PBEsol on r2SCAN geometries gives vacancy-assisted Au migration in titanium diboride (#191) (on Ti's site, paired with a vacancy of Ti) (remark: the same calculation in r2SCAN missed its lab check; may not be converged with the cell's size; an upper bound) an activation energy of diffusion at a fixed vacancy concentration of 4.87 eV.

hybrid DFT (HSE06) predicts that Y on Ge's site in rutile GeO2 (P42/mnm) (charge 0, spin 1/2, about Cs symmetry, nucleus: O with 3 Ge at 1.88 to 1.93 Å, 2.58 Å from the atom with the most spin, mean of 2 alike) has a net p spin on the atom (in its PAW sphere) of 0.038 electrons.

DFT (r2SCAN) predicts that an O atom (neighbours Ga at 1.83 Å (which has 4 O), Ga at 1.88 Å (4 O), Zn at 2.06 Å (4 O); 2.06 Å from the defect) at an O vacancy (charge +2; the missing O was bonded to 3 Ga; nearest metals Ga at 2.1 Å, Ga at 2.1 Å, Ga at 2.6 Å, Ga at 2.8 Å and Zn at 2.9 Å) in amorphous gallium-zinc oxide (2:1 Ga:Zn) (remark: not checked against measurements; a learned potential made the glass; without the cell's charged background, about 0.2 eV higher per unit of positive charge; with the core hole its sign may differ) has an initial-state O 1s binding-energy shift (relative to its element's mean in the defect-free film) of 0.42 eV and an initial-state O 1s binding-energy shift (relative to the same atom without the defect) of 0.76 eV.

optB86b-vdW on r2SCAN geometries gives the point defect Mn_{Si} in titanium disilicide (#63) (the lowest of the inequivalent sites, rich limits set by the pure elements or spontaneous vacancies, ignoring other compounds) (remark: not checked against measurements) a solution energy (Ti-rich, Mn from bulk Mn) of -0.17 eV and a solution energy (Si-rich, Mn from bulk Mn) of 0.68 eV.

DFT (r2SCAN) predicts that the O atom (of those within 4 Å) whose 1s level changes most at interstitial H (charge -1) in amorphous indium-gallium oxide (1:5 In:Ga) (remark: such values missed their lab check; a learned potential made the glass; some sites include a lasting rearrangement of the glass; most sites probably have a lower form) has a size of the quadrupole coupling C_Q of ¹⁷O (mean over the 8 sites where it's bonded to 1 In and 2 Ga) of 5.66 MHz and a size of the quadrupole coupling C_Q of ¹⁷O (mean over the 5 sites where it's bonded to 1 In and 3 Ga) of 2.87 MHz.

DFT (r2SCAN) predicts that RuAl (CsCl structure) Σ3 (111)[11̄0] STGB containing Zn substituted for Al (6.49 solute atoms per nm²) has a shortest Zn-Ru distance of 2.63 Å, a shortest Zn-Al distance of 3.12 Å, a Bader charge of the Zn solute of 0.36 e and an expansion normal to the boundary, relative to the clean one of 0.00 Å.

rev-vdW-DF2 predicts that the reaction Ni(dmap)* → Ni(CH3N(CH3)CH2C(CH3)O)* + H* on Al-terminated NiAl(100) (dmap: 1-dimethylamino-2-propoxide) (remark: this method puts whole depositions too far uphill) has a reaction energy (each species adsorbed separately) of 0.26 eV.

r2SCAN with semicore states predicts that a Ga atom (bonded to 4 O at 1.83 to 1.89 Å) in amorphous gallium-zinc oxide (5:1 Ga:Zn) (defect-free, quenched sample 4) (remark: such values missed their lab check; a learned potential made the glass) has a quadrupole coupling C_Q of ⁷¹Ga of 19.3 MHz.

r2SCAN+rVV10//rev-vdW-DF2 predicts that the reaction AlH(Me-amd)* → Al(Me-amd)* + H* on Al/Cu-terminated θ-CuAl2(101) (Me-amd: N,N'-dimethylacetamidinate) (remark: the same calculation in rev-vdW-DF2 missed its lab check) has an activation barrier from the adsorbed reactant of 0.07 eV.

PBEsol at r2SCAN's lattice predicts that the point defect Li_{Ga} in monoclinic gallia (charge +1, at a 4-fold site of Ga, Cs symmetry, atom: the defect's Li, with 4 O as neighbours) (remark: the ground state's spin is unsure) has a single-atom (Einstein) wavenumber (stiffest axis, with all other atoms held) of 494 cm-1.

DFT (r2SCAN) gives migration of the Rh interstitial in Ta₄N₃ (#139) (vacancy-ordered rock-salt structure) (remark: not checked against measurements; the ideal crystal is unstable in this method) a migration barrier (within the (001) plane) of 3.07 eV, a upper bound on the migration barrier (in all three dimensions) of 4.18 eV and a solution energy at the highest saddle (against bulk Rh) of 7.74 eV.

DFT (r2SCAN) gives ZnTe:Li (F-43m, [Li] = 1.1×10²¹ cm⁻³, 6.25% of the Zn sublattice) (periodic array of neutral dopants, at the undoped r2SCAN+rVV10 lattice) (remark: the same calculation in HSE06 missed its lab check) a change from spin-orbit coupling in the optical effective mass (undoped host with as many holes in rigid bands) of 21 %.